Hf3FeRh2(101) (P4/mmm), thickness t = 11.9 Å by HSE06 (remark: doubtful) -> work function 3.57 eV
Pt3CuAl2 (P4/mmm), neutral V(Cu) center, 24-atom simulation cell by r2SCAN+SOC -> density of states within about 0.4 eV of the Fermi level 0.295 states/eV per atom